Sn$_{4}$Ge$_{2}$Si$_{3}$C$_{3}$ (#8) by DFT (PBEsol) → formation energy per atom 0.64 eV per atom
ZnMgY$_{2}$Cs$_{2}$Se$_{6}$ (#38) by PET-MAD-S 1.6 (machine-learned potential) → formation energy per atom -1.77 eV per atom